Computed values

Crystal, Space group, Method, Remark, Calculated offset of the absorption onset above the band gap [eV], Direct optical absorption onset E_onset at 10 μm⁻¹ [eV], "Linear absorption coefficient (direct transitions, 589 nm) [per μm]", η_max of an ideal 0.5 μm thick solar cell (direct transitions only) [%]
TbPaSe4, C2/m, r²SCAN+rVV10 shifted to the HSE06 gap, 4f levels left out, 0.35, 2.74, 0.061, 15.2
BaCu2Sb2Se6, P-1, r²SCAN+rVV10 shifted to the HSE06 gap, -, 0.12, 1.56, 25, 25.7